Computed values

* orthorhombic FeS₂, (010) face, 10.8 Å film: DFT (PBE) (remark: doubtful) electron affinity (EA) 4.72 eV
* tetragonal TaZrCu in I4mm, (100) face, 4.3 Å film: r2SCAN+SOC average DOS within approximately ±0.2 eV of the Fermi level 1.211 states/eV per atom
* trigonal CoCuSn₂ in P3̄m1, (101̄0) face, 10.3 Å film: PET-OMat-S (machine-learned potential) surface energy σ 0.93 J/m^2
* rhombohedral La₂LiAg₃ in R3̄m: PET-OMAD-S (machine-learned potential) Hill-averaged shear modulus G_H 33.45 GPa, VRH Young's modulus 83.13 GPa, maximum zone-centre phonon frequency ω_max of the modelled cell 318.8 cm^-1, Poisson's ratio ν_H in the Hill approximation 0.242, polycrystalline longitudinal sound velocity 3.589 km s⁻¹, isotropic aggregate V_S 2.092 km s⁻¹
* trigonal Ta₄CN in P3̄m1, neutral N antisite on the C site, 24-atom cell, from the pure elements: PET-OMat-S (machine-learned potential) E_form -0.79 eV
* triclinic MgZn₃Ge₂Si₂N₈ in P1: PBEsol+D3 (remark: doubtful) m_h* (harmonic average over directions) 1.417 m_0
* monoclinic Ga₃P₂As in Cm, neutral Li interstitial, 36-atom cell, from the pure elements: r2SCAN+D3(BJ)-ATM E_form 0.62 eV
* 3R-InSe, 2D sheet, 1 layer: r2SCAN+D3(BJ) (remark: doubtful: it includes the strain energy of another functional's geometry) formation energy -0.61 eV/atom
* orthorhombic Pt₄SiGe in Cmmm: PET-OMAD-S (machine-learned potential) cell volume per atom 15.8 Å3/atom
* B1 PbS: rVV10+SOC (remark: doubtful) Hill-averaged shear modulus G_H 28.82 GPa, VRH Young's modulus 73.47 GPa, second-order elastic constant C11 126.6 GPa, second-order elastic constant C12 18.29 GPa, second-order elastic constant C44 18.36 GPa, Poisson's ratio ν_H in the Hill approximation 0.275 [lab value: shear modulus = 33 GPa (cubic, polycrystal, 293 K, isotropic average from single-crystal data), Young's modulus = 84 GPa (cubic, polycrystal, 293 K), C11 = 127 GPa (galena, single crystal, 298 K), C12 = 29.8 GPa (cubic), C44 = 24.8 GPa (300 K), Poisson's ratio = 0.28 (rock salt, ultrasonic sound velocity)]
* orthorhombic PtNiSi₂ in Pmn2₁, (100) face, 7.0 Å film: DFT (PBE) surface energy σ 1.58 J/m^2
* monoclinic HfZr₃N₄ in C2/m, neutral Zr vacancy defect (site 1 of 3), 32-atom cell, from the pure elements: DFT (r2SCAN) E_form 2.27 eV